Computed values

* the aqueous reaction H2O2 + Zr(OH)3(OZr(OH)3) → Zr(OH)3(OOH) + Zr(OH)4, undissociated molecules at 1 mol/L in pure water, no explicit solvent: ωB97M-V/SMD//B3LYP-D4 (remark: checked against only a few measurements) G(products) − G(reactants) at 25 °C 1.4 kJ mol⁻¹, Eel(products) − Eel(reactants) 17.3 kJ mol⁻¹
* aqueous-phase reaction between HCl and Al(OH)2(SbH2)(H2O) forming AlCl(OH)2(H2O) and SbH3, undissociated species, c = 1 mol/L, pure H2O as implicit solvent only: ωB97M-V/C-PCM//B3LYP-D4 (remark: checked against only a few measurements) G(products) − G(reactants) at 25 °C -119.4 kJ mol⁻¹
* the aqueous reaction Si(OH)2(CH3)(OSi(OH)3) + HF → SiF(OH)2(CH3) + Si(OH)4, undissociated molecules at 1 mol/L in pure water, no explicit solvent: r2SCAN-D4/SMD//B3LYP-D4 (remark: checked against only a few measurements; the continuum hydrates HF too weakly) G(products) − G(reactants) at 25 °C -37.4 kJ mol⁻¹
* aqueous-phase reaction between Si(OH)2(CH3)(NHSiH3) and H2O forming Si(OH)3(CH3) and SiH3(NH2), undissociated species, c = 1 mol/L, pure H2O as implicit solvent only: DLPNO-CCSD(T)/CBS//B3LYP-D4 plus ωB97M-V/SMD solvation (remark: checked against only a few measurements) G(products) − G(reactants) at 25 °C -36.2 kJ mol⁻¹
* aqueous-phase reaction between HF and GeCl(OH)3 forming HCl and GeF(OH)3, undissociated species, c = 1 mol/L, pure H2O as implicit solvent only: LC-ωPBE-D3(BJ)/SMD//B3LYP-D4 (remark: checked against only a few measurements; the continuum hydrates HF too weakly) G(products) − G(reactants) at 25 °C 3.2 kJ mol⁻¹
* aqueous reaction HCl + [Si(OH)3(OGa(OH)3)]⁻ → Si(OH)4 + [GaCl(OH)3]⁻, undissociated species, c = 1 mol/L, pure H2O as implicit solvent only: DLPNO-CCSD(T)/CBS//B3LYP-D4 plus ωB97M-V/SMD solvation (remark: checked against only a few measurements) G(products) − G(reactants) at 25 °C -57.4 kJ mol⁻¹
* aqueous reaction H3PO4 + Ga(OH)2(OGaF2(H2O))(H2O) → P(O)(OH)2(OGaF2(H2O)) + Ga(OH)3(H2O), undissociated species, c = 1 mol/L, pure H2O as implicit solvent only: r2SCAN-D4/SMD//B3LYP-D4 (remark: checked against only a few measurements) G(products) − G(reactants) at 25 °C 11.6 kJ mol⁻¹
* the aqueous reaction HF + SiH2(GeH3)2 → SiHF(GeH3)2 + H2, undissociated molecules at 1 mol/L in pure water, no explicit solvent: ωB97M-V/SMD//B3LYP-D4 (remark: checked against only a few measurements; the continuum hydrates HF too weakly) G(products) − G(reactants) at 25 °C -76.9 kJ mol⁻¹, Eel(products) − Eel(reactants) -72.6 kJ mol⁻¹